[PBEsol] SiO₂ (P2₁/c), -1.6% biaxial strain in the (001) plane: strain-induced change in total energy = 0.307 meV per atom, average in-plane stress (tensile positive) = -0.314 GPa
[PBEsol] thortveitite-type Sc₂Ge₂O₇, -1.5% biaxial strain in the (100) plane: strain-induced change in total energy = 3.109 meV per atom, average in-plane stress (tensile positive) = -2.677 GPa
[vdW-DF-cx] YSH (P6₃/mmc), +2% biaxial strain in the (11-20) plane: strain-induced change in total energy = 7.673 meV per atom, average in-plane stress (tensile positive) = 4.029 GPa
[GAM] BaCaNi (P2₁/m), -1% uniaxial strain along [100]: strain-induced change in total energy = 0.319 meV per atom, σ (uniaxial, tension positive) = -0.206 GPa
[PBEsol] SrCa₂F₆ (P3̄1m), +1.6% biaxial strain in the (0001) plane, other dimensions held: strain-induced change in total energy = 3.962 meV per atom, average in-plane stress (tensile positive) = 2.309 GPa
[MACE-MPA-0 (machine-learned potential)] Si₂CGe (Fmm2), -2.4% uniaxial strain along [001]: strain-induced change in total energy = 2.148 meV per atom, σ (uniaxial, tension positive) = -1.793 GPa
[PET-MAD-S 1.6 (machine-learned potential)] InN (F-43m), +2% uniaxial strain along [110], other dimensions held: strain-induced change in total energy = 4.220 meV per atom, σ (uniaxial, tension positive) = 4.362 GPa
[HSE06] CdHg₅Te₆ (P3m1), +0.8% uniaxial strain along [0001]: strain-induced change in total energy = 0.377 meV per atom, σ (uniaxial, tension positive) = 0.430 GPa